Calculated properties

## ZrPd2Cu [Pmmn], (100) surface, 6.8 Å film
vdW-DF3-opt1 results
WF: 4.45 eV